TaNbRu in Fmmm / SevenNet-l3i5 (machine-learned potential) / formation energy -0.16 eV/atom
BiScO3 (bismuth scandate) in R-3 / HSE06+D3(BJ) / formation energy -2.42 eV/atom
Ga2Te5 (digallium pentatelluride) in C2/m / rVV10 / effective mass of electrons 0.41 m_0
Zr2AuGa in Pmm2 / DFT (PBEsol) / average volume per atom 18.7 Å³ per atom